[PBEsol on HSE06 geometries] wurtzite gallium(III) nitride, Fe–As complex (Fe_Ga–As_N), charge +1, spin 2, about C3v symmetry, nucleus: Ga with 4 N at 1.94 to 1.95 Å, 3.25 Å from the atom with the most spin, mean of 6 alike (remark: may be spin-contaminated; the isotropic part lacks core polarization): isotropic hyperfine parameter a(⁶⁹Ga) = 15.6 MHz, b(⁶⁹Ga) (axial hf term, A∥ = a + 2b) = 1.69 MHz
[PBEsol on HSE06 geometries] beta-Ga2O3 (C2/m), Zn on Ga's site next to interstitial H, charge +1, spin 1/2, on the Ga site with 4 O at a mean 1.84 Å, about C1 symmetry, nucleus: Ga with 4 O at 1.81 to 1.91 Å, 1.91 Å from the atom with the most spin (remark: the isotropic part lacks core polarization): isotropic hyperfine parameter a(⁶⁹Ga) = -53.9 MHz, b(⁶⁹Ga) (axial hf term, A∥ = a + 2b) = -1.22 MHz